formula; space group; case; theory; remark; formation energy [eV]
Heusler InAu2Zr; Fm-3m; neutral point defect Zr_In, pure-element reservoirs, 32-atom supercell; r2SCAN meta-GGA; -; 0.03
Ca3TaN3; Cmcm; neutral Ta interstitial, 28-atom cell, from the pure elements; HSE06 hybrid DFT; doubtful: it includes the strain energy of another functional's geometry; 5.48
monoclinic Y6AsSe5; C2/m; neutral point defect O_i, pure-element reservoirs, 36-atom supercell; r2SCAN meta-GGA; -; -4.43
tetragonal Ti5HfC3N3; P4mm; neutral point defect C_N (site 3 of 3), pure-element reservoirs, 48-atom supercell; MACE-MPA-0 (machine-learned potential); -; 1.79
V2AlC MAX phase; P63/mmc; neutral V-on-Al antisite, 32-atom cell, from the pure elements; r2SCAN meta-GGA; -; 0.92
monoclinic ordered Hf0.75Zr0.25O2; C2/m; neutral point defect Va_Hf (site 2 of 2), pure-element reservoirs, 36-atom supercell; BEEF-vdW; doubtful: it includes the strain energy of another functional's geometry; 17.39
cubic TaZrK2O6; Fm-3m; neutral point defect N_i, pure-element reservoirs, 30-atom supercell; HSE06 hybrid DFT; doubtful: it includes the strain energy of another functional's geometry; -1.57
tetragonal Sr5Si2Bi; I4/mcm; neutral point defect Va_Si, pure-element reservoirs, 32-atom supercell; vdW-DF3-opt2; doubtful: it includes the strain energy of another functional's geometry; 2.07